- Sc3MgAs4 (Pm-3m): DFT-r2SCAN formation energy from the elements -1.3 eV per atom
- HgSi7(P2O7)8 (P-3): DFT-r2SCAN formation energy from the elements -2.4 eV per atom
- Ti2PtAuBN (P-3m1): DFT-r2SCAN mean atomic volume 12 Å3/atom
- barium oxyapatite (Ba10O(PO4)6): DFT-r2SCAN formation energy from the elements -3.1 eV per atom
- LaNiZn (P-62m), (21-31) surface, no spin: DFT-r2SCAN E_surf 1.1 J/m²
- Ni6Sn2C (Fm-3m), face: (1 0 0): PBEsol, with faces that a learned potential relaxed and DFT didn't 5 nm particle formation energy from slabs optimized with a machine learning potential rather than DFT -0.013 eV per atom
- MnAl3Cr4O12 (P-1): r²SCAN+U net magnetic moment μ 0.0 μB per atom
- LiGdSiO4 (Pnma): DFT-HSE06 computed minimum direct energy gap 6.73 eV
- bismuth monoselenide (BiSe) (Cmcm): r²SCAN+rVV10 mass density 8.82 g/cm3, E_coh per atom 2.82 eV per atom, total DOS at the Fermi energy 0.474 per eV per atom [expt.: BiSe (hexagonal, P-3m1): density 8.4 g/cm³]
- LiHg2AlO4 (P2/c): DFT-HSE06 computed energy band gap 3.2 eV
- W3Tc (Cmmm): DFT-r2SCAN formation energy from the elements 0.1 eV per atom
- silver(I) bromide (AgBr) (Cmcm): rev-vdW-DF2 mass density 6.85 g/cm3, formation energy with respect to competing phases 35 meV/atom [expt.: AgBr (face centered cubic, Fm-3m): density 6.47 g/cm³]
- Gd15CuSi8O40 (P1): DFT-r2SCAN shear elastic modulus 55 GPa, E 145 GPa
- LiCd2AlTe4 (I-4): DFT-r2SCAN mean atomic volume 32 Å3/atom
- Bi2Te3O12 (C2/c): DFT-r2SCAN computed energy band gap 2.9 eV
- xenotime-type scandium arsenate: DFT-r2SCAN B0 162 GPa